DFT results

Crystal, Space group, Case, Functional, Result
Ge3Te4, "R-3m, #166", -, r2SCAN+rVV10, ρ 6.34 g/cm3; energy relative to competing phases 29 meV per atom; cohesive energy Ec 3.20 eV atom⁻¹; DOS at EF 0.61 per eV per atom
ScMoAl, Pnma, -, r2SCAN, E_f -0.2 eV atom⁻¹
ScTi2Mo2Tc2, "R-3m, #166", (01-15) face, r2SCAN, vacuum work function 3.6 eV
Zr10MnSb5, "I422, #97", -, r2SCAN, largest local moment 3.62 μ_B; μ0M 0.00 T; absolute spin polarisation at the Fermi level 0.00 %; ferromagnetic stabilization energy relative to the lowest competing magnetic order -25 meV per magnetic atom
BaAl2HfO6, P-1, "(001) surface, slab: large", the study of adsorption in HSE06+D4 (starting from r2SCAN's structures), ΔE_ads of F (HSE06-D4) 2.35 eV
BiP7, "P213, #198", start: r²SCAN, GW (G0W0@r2SCAN), calculated band gap Eg 2.4 eV
Th3Sc3Hf4Pt7Au3Pb7Sn3, R3m, -, r2SCAN+rVV10, E_f -0.9 eV atom⁻¹
Y2O2Te, "I4/mmm, #139", (105) face, r2SCAN+rVV10, surface formation energy 1.0 J/m²
Ta2MoTe2, "I4/mmm, #139", -, r2SCAN+rVV10, ρ 10.79 g/cm3; energy relative to competing phases 108 meV per atom; cohesive energy Ec 5.77 eV atom⁻¹; DOS at EF 0.27 per eV per atom
Ru5ZnAl7, "P-1, #2", (310) face, r2SCAN, surface formation energy 1.9 J/m²
Ti6C2O, P42/mnm, (110) surface, r2SCAN, surface formation energy 2.5 J/m²
CuGe2O5, "P21/m, #11", -, r2SCAN+U+rVV10, largest local moment 0.74 μ_B; μ0M 0.00 T; ferromagnetic stabilization energy relative to the lowest competing magnetic order -11.8 meV per magnetic atom
Ca6Nb21C26, Fm-3m, -, r2SCAN, cell volume per atom 12 A^3/atom
Fe3Ni20B6, "Fm-3m, #225", -, r2SCAN, shear modulus of elasticity 98 GPa; Young's modulus 259 GPa
Sr5Pt2Zn5, "C2/m, #12", (10-2) face, r2SCAN, surface formation energy 0.6 J/m²
ZrW3Re4N12, "C2/m, #12", -, PBEsol, ρ 11.77 g/cm3; energy relative to competing phases -30 meV per atom; DOS at EF 0.33 per eV per atom